* monoclinic hafnium oxide, Au substituting for Hf (Au_Hf), spin-polarized, total moment 1 μB at charge state -2 and 0 μB at charge state -3: HISS (remark: it has rearranged away from the named sites; the host also self-traps holes; such values missed their lab check) vertical emission energy for radiative capture of a hole by the defect in charge state -3 1.95 eV, vertical optical transition energy for hole ionization at q = -2 6.04 eV